[PBEsol on rescaled r2SCAN geometries] Ir3Ta [Pm-3m], cleavage on the (111) plane, AuCu₃-type structure, d = 2.25 Å at the cleavage plane, both halves Ir+Ta-terminated (remark: not checked against measurements): relaxed work of separation (both faces together, in the 1×1 cell) = 6.09 J/m², rigid work of separation (both faces together, unrelaxed) = 6.32 J/m², peak traction (in rigid separation, estimated at r2SCAN's peak opening) = 46.4 GPa
[DFT (r2SCAN)] NbAl3 [I4/mmm], cleavage on the (101) plane, D0_22 structure, stepped cleavage in a 5.07 × 7.42 Å cell, γ = 73° (remark: not checked against measurements; r2SCAN probably overstates the clean faces' magnetism): relaxed work of separation (both faces together, for the lowest structure found in r2SCAN) = 4.18 J/m²
[r2SCAN+rVV10 on r2SCAN geometries] TaAl3 [I4/mmm], cleavage on the (110) plane, D022 structure, with a stepped cut in a cell of 5.42 × 8.50 Å (remark: not checked against measurements): relaxed work of separation (both faces together, for the lowest structure found in r2SCAN) = 4.48 J/m²
[DFT (r2SCAN)] Mo [Im-3m], cleavage through a sheet of Zn on Mo sites in the (100) plane, Γ_Zn = 2.52 nm⁻² (1 per 4 primitive 2D cells), cell charge q = 0, cleaved between atomic planes spaced by 1.58 Å (remark: not checked against measurements; r2SCAN probably overstates the clean faces' magnetism): relaxed work of separation (both faces together) = 6.03 J/m²
[r2SCAN+rVV10 on r2SCAN geometries] SrO [Fm-3m], cleavage on the (211) plane, cleaved between atomic layers 1.05 Å apart, each surface terminated by both Sr and O (remark: not checked against measurements; may depend on the slab's thickness): relaxed work of separation (both faces together, in the 1×1 cell) = 3.36 J/m²
[DFT (r2SCAN)] Ru [P63/mmc], cleavage through a sheet of Mn on Ru sites in the (0001) plane, Γ_Mn = 3.95 nm⁻² (1 per 4 primitive 2D cells), cell charge q = 0, cleaved between atomic planes spaced by 2.13 Å (remark: not checked against measurements; r2SCAN probably overstates the clean faces' magnetism): relaxed work of separation (both faces together) = 5.38 J/m²
[RPBE on rescaled PBEsol geometries] Co [P63/mmc], cleavage through a sheet of Pt on Co sites in the (0001) plane, Γ_Pt = 4.78 nm⁻² (1 per 4 primitive 2D cells), cell charge q = 0, cleaved between atomic planes spaced by 1.98 Å (remark: not checked against measurements): relaxed work of separation (both faces together) = 3.40 J/m²
[DFT (r2SCAN)] Cu3Sn [Pmmn], cleavage on the (100) plane, D0a structure, axes b < c < a, with a stepped cut in a cell of 4.28 × 9.56 Å (remark: not checked against measurements): relaxed work of separation (both faces together, for the lowest structure found in r2SCAN) = 2.20 J/m²
[DFT (r2SCAN)] Cu [Fm-3m], cleavage through a sheet of Mn on Cu sites in the (100) plane, 3.92 Mn per nm² or 1 per 4 primitive cells of the plane, neutral cell, cut between atomic planes 1.79 Å apart (remark: not checked against measurements): relaxed work of separation (both faces together) = 3.39 J/m²
[HSE06 on r2SCAN geometries] BaZrO3 [Pm-3m], cleavage on the (100) plane, cubic perovskite phase, separation between atomic layers spaced 2.10 Å, Zr/O outer layer on one fracture face and Ba/O outer layer on the other (remark: not checked against measurements; may depend on the slab's thickness): relaxed work of separation (both faces together, in the 1×1 cell) = 2.16 J/m²
[PBEsol on rescaled r2SCAN geometries] SiC [F-43m], cleavage on the (100) plane, complementary Si- and C-terminated surfaces, initial interplanar distance 1.09 Å at the cleavage plane (remark: not checked against measurements; may depend on the slab's thickness): relaxed work of separation (both faces together, in the 1×1 cell) = 9.44 J/m², rigid work of separation (both faces together, unrelaxed) = 10.60 J/m²